First-principles data

amorphous mixed oxide of indium, gallium and zinc in the atomic proportions 2:1:1, O atom (neighbours Ga at 1.85 Å (which has 4 O), Zn at 1.91 Å (4 O), In at 2.23 Å (5 O), In at 2.24 Å (6 O); 3.13 Å from the defect) at an O vacancy (charge +2; the missing O was bonded to 1 In and 2 Ga; nearest metals Ga at 1.7 Å, Ga at 2.2 Å, In at 2.3 Å, Zn at 3.1 Å and In at 3.3 Å), 1 eV broadening, energies calibrated against the measured ZnO peak; r2SCAN with a full core hole (remark: not checked against measurements; a learned potential made the glass; includes a lasting rearrangement of the glass); peak cross-section of the O K-edge absorption (1st of 5 peaks): 0.87 Mb; peak cross-section of the O K-edge absorption (2nd of 5 peaks): 0.99 Mb; peak cross-section of the O K-edge absorption (3rd of 5 peaks): 0.90 Mb; peak cross-section of the O K-edge absorption (4th of 5 peaks): 0.57 Mb; peak cross-section of the O K-edge absorption (5th of 5 peaks): 0.37 Mb
Hf(NMe2)4 adsorbed on amorphous Ta2O5 with 4.7 OH per nm², undissociated, 0.79 molecules/nm²; r2SCAN+rVV10 (remark: one small patch, and a learned potential made the glass; the surface is metastable, as it has a lower form; at best metastable, as a reacted form is lower in r2SCAN+rVV10); deformation energy of the surface: 1.46 eV; deformation energy of the adsorbate: 1.11 eV; interaction energy of the deformed adsorbate and surface: -4.68 eV; nonlocal dispersion term of the adsorption energy: -0.67 eV
α-quartz SiO2(10-10) with 7.6 vicinal silanols per nm², band of the bend of OH bonded to Si (6 modes per cell) at the reacting site before the step O-H* + HfCl4 → O-HfCl3* + HCl, 1.3 nm² cell; DFT (PBEsol) (remark: not checked against measurements; rough, from few k-points); infrared intensity (per cell, summed over both in-plane directions): 550 km/mol
polar orthorhombic (Pca21) ZrO2 with Nd on 6.25% of the cation sites and compensating vacancies on 1.56% of the O sites, (111) film at -2% biaxial strain, one quasi-random Zr30Nd2O63 cell; DFT (LDA) (remark: not checked against measurements; 4f levels left out); calculated band gap (counting any defect levels): 3.69 eV
GaP, Pt atom occupying a Ga lattice site (Pt_Ga), charge -2, spin 1/2, about Cs symmetry, nucleus: Pt with 4 P at 2.32 to 2.33 Å, part of the defect and with the most spin; PBEsol on HSE06 geometries (remark: transition-metal guests' couplings missed their lab check; much of the isotropic part may be the PAW potential's error; the orbital term is left out, and may be large); isotropic ¹⁹⁵Pt hyperfine coupling a: -36.7 MHz
hydroxylated monoclinic ZrO2(-111), with 2.3 terminal OH, 2.3 bridging OH and 2.3 H2O per nm², reaction O-H* + ZnEt2 → O-ZnEt* + C2H6 (first ligand exchange), 1.33 nm² cell; transition-state theory on ωB97M-V//r2SCAN+rVV10 (remark: r2SCAN+rVV10 missed its lab check on barriers; other bonds change too); log10 of the rate constant of crossing the barrier in s⁻¹ (from the adsorbed state, 100 °C): 5.9; log10 of the rate constant of crossing the barrier in s⁻¹ (from the adsorbed state, 200 °C): 7.5; log10 of the rate constant of crossing the barrier in s⁻¹ (from the adsorbed state, 300 °C): 8.5; log10 of the rate constant of crossing the barrier in s⁻¹ (from the adsorbed state, 400 °C): 9.2
amorphous GaZnO_x (Ga/Zn = 5/1), O atom (of a hydroxyl; neighbours Ga at 1.96 Å (which has 5 O), Ga at 1.97 Å (5 O); H at 1.005 Å; 1.01 Å from the defect) at interstitial H (charge +1; as a hydroxyl; nearest metals Ga at 2.3 Å, Ga at 2.4 Å, Ga at 2.5 Å, Ga at 2.6 Å and Ga at 3.4 Å); LAK with a full core hole on r2SCAN geometries (remark: such values missed their lab check; a learned potential made the glass; includes a lasting rearrangement of the glass); shift of the onset of the O K-edge absorption (relative to the same atom without the defect): 1.62 eV; shift of the centroid of the O K-edge absorption (relative to the same atom without the defect): 1.02 eV
amorphous In-Zn oxide (In:Zn = 1:2), Zn atom (bonded to 4 O at 1.92 to 2.07 Å) (the lower in coupling of 2 such), defect-free, quenched sample 4; LAK on r2SCAN geometries (remark: such values missed their lab check; a learned potential made the glass); quadrupole coupling C_Q of ⁶⁷Zn: -22.6 MHz
NiF2 in its bulk form (P42/mnm), etch reaction NiF2(s) + HBr(g) → NiFBr(g) + HF(g); rev-vdW-DF2//r2SCAN+rVV10 (remark: only r2SCAN+rVV10 has a lab check's verdict); overall reaction energy per atom removed: 1.75 eV
Ga-doped AlN (P63mc, 2.78% of Al sites substituted, 1.3×10²¹ cm⁻³), regular array of uncharged dopant atoms, r2SCAN-optimized cell of the undoped host, site point group 3m; DFT (r2SCAN) (remark: not checked against measurements); mean nearest-neighbor distance of Ga: 1.945 Å; shortest nearest-neighbor distance of Ga: 1.941 Å; longest nearest-neighbor distance of Ga: 1.956 Å; displacement of Ga from the lattice site: 0.01 Å; mean nearest-neighbor distance of the replaced atom in the undoped host: 1.891 Å
non-crystalline ZrF4, reaction Zr* + F* + H2(g) → ZrH* + HF(g) at a top Zr atom (originally bonded to 6 F), surface area of 1.39 nm² per cell; rev-vdW-DF2//r2SCAN+rVV10 (remark: not checked against measurements; one site of one small amorphous model); reaction energy of the ligand's uptake: 1.93 eV
ZnSe, K at the Zn position; DD-RSH-CAM; distance from the K atom to its nearest neighbour, Se (charge +1): 3.05 Å; displacement of the K atom from the lattice site (charge +1): 1.25 Å; distance from the K atom to its nearest neighbour, Se (charge 0): 2.85 Å; displacement of the K atom from the lattice site (charge 0): 1.09 Å; distance from the K atom to its nearest neighbour, Se (charge -1): 2.78 Å; displacement of the K atom from the lattice site (charge -1): 0.82 Å
4H-SiC, Ge-F pair (Ge_Si–F_C), 4H polytype, charge -1, on the C site with 4 Si at 1.88 to 1.90 Å and the Si site with 4 C at 1.88 to 1.89 Å, atom: F with 1 Si at 1.64 Å, part of the defect; HSE06 ΔSCF on r2SCAN geometries (remark: such values missed their lab check, which had only other elements); core-level F 1s binding-energy shift (relative to F on C's site at charge +1): -1.85 eV
NO bound to the Si-terminated (210) face of HfSi (unit cell with b < c < a); optB88-vdW//rev-vdW-DF2 (remark: the same calculation in rev-vdW-DF2 missed its lab check); adsorption energy (negative if bound): -3.38 eV; formation energy (against NH3(g), H2O(g) and H2(g)): 0.71 eV
ZrB2 (P6/mmm), vacancy-mediated migration of Pd, on the Zr sublattice, in a pair with one Zr vacancy; DFT (r2SCAN) (remark: not checked against measurements; activation energies built on it missed their lab check); migration barrier (within the (001) plane): 4.35 eV; upper bound on the migration barrier (in all three dimensions): 7.88 eV; top of the highest hop in which the guest moves (above the lowest guest-vacancy pair): 1.08 eV
amorphous In-Zn oxide (In:Zn = 1:5), O atom (neighbours Zn at 1.91 Å (which has 4 O), Zn at 1.94 Å (4 O), Zn at 1.95 Å (4 O), Zn at 2.11 Å (4 O)), defect-free, quenched sample 4, 1 eV broadening, energy scale calibrated to ZnO's measured peak; r2SCAN with half a core hole (remark: such values missed their lab check; a learned potential made the glass); onset of the O K-edge absorption (where the cross-section reaches 0.25 Mb): 531.96 eV; centroid of the O K-edge absorption (over 528 to 548 eV): 538.86 eV; peak energy of the O K-edge absorption (the only peak): 537.4 eV